Q: What does rVV10 give for a two-dimensional (2D) nanosheet of monoclinic In1 S3 Sb1 in C2/m (2L)?
A: The ionization potential is 6.05 eV.

Q: What does GW (G0W0 from PBEsol) give for a neutral As-on-Sb antisite in InAl3As3Sb in R3m (32-atom cell)?
A: The calculated largest eigenvalue gap in the neighborhood of the Fermi level is 1.217 eV and the calculated HOMO-LUMO gap is 1.217 eV.

Task: estimate the GGA-PBEsol result for a slab model of the (10-10) surface of Ga3 Pt2 Sc3 (film thickness ~12 Å, plane indexed on the ordered lattice, Pd replacing the outermost Pt atoms).
Answer: ⟨dNN⟩ 2.699 Å, geometric thickness (center to center of the outermost atoms) 10.35 Å and substituent–host nearest-neighbor distance in the film 2.684 Å

Q: What does LDA give for a two-dimensional (2D) nanosheet of monoclinic Br2 Cd1 I2 Pb1 in C2/m (1-layer) (remark: doubtful: it includes the strain energy of another functional's geometry)?
A: The formation energy from the elements is -0.97 eV atom⁻¹.

Q: What does HSE06 give for the (001) surface of HfTi2VO8 in Immm (9.9 Å film) (remark: doubtful: it includes the strain energy of another functional's geometry)?
A: The surface energy is 0.77 J/m².

Task: estimate the r²SCAN result for tetragonal Au3 Mg2 Sc2 Zn1 in P-4m2.
Answer: density of electronic states g(E) within roughly 0.4 eV on either side of the Fermi level 0.464 states/eV per atom

Q: What does SOGGA give for titanium replacing niobium (Ti_Nb) (site 3 of 3) in tetragonal Au1 Nb7 in P4/mmm (1 out of 28)?
A: The density of electronic states g(E) within roughly 0.4 eV on either side of the Fermi level is 0.875 states/eV per atom.

Q: What does LDA give for the (10-10) surface of Nb2Ru in P-3m1 (15.6 Å film)?
A: The workfunction is 4.20 eV.